Simulation summary

(010) ordered GaP0.5As0.5 surface [No. 11], d_slab = 5.9 Å; HSE12; calculated direct band gap 0.801 eV [lab value: GaP0.5As0.5 (alloy, F-43m): smallest direct gap 2.04 eV (polycrystal, 1e+17 carriers per cm³, 300 K, electroreflectance)]
TiAlN2 [No. 166]; TM (remark: doubtful: it includes the strain energy of another functional's geometry); E_f -1.48 eV per atom
Ca3MgPd8 [No. 160], substitutional Cd impurity at the Ca site (next to 3 Ca, 1 Mg and 12 Pd), substituted fraction x = 1/12; HSE06 hybrid DFT (remark: doubtful); density of states within about 0.4 eV of the Fermi energy 0.412 states/eV per atom
TaNb5Mo6 [Immm]; r2SCAN meta-GGA; atomic volume 16.7 A^3/atom
ScSbTe [Pnma], (010) surface, 6.1 Å film; optB88-vdW (remark: doubtful: it includes the strain energy of another functional's geometry); surface energy 0.83 J/m²
ordered YAgSTe0.5Se0.5 [No. 1]; HSE06 hybrid DFT; calculated energy gap 1.58 eV
Hf3C2 [R-3m], (11-20) surface, 9.8 Å film; MS-PBEl; density of states within about 0.2 eV of the Fermi energy 0.624 states/eV per atom
CsKIn2I4 [P2/m], neutral Cs-on-K antisite, 32-atom cell, from the pure elements; GGA-PBEsol; E_f -0.17 eV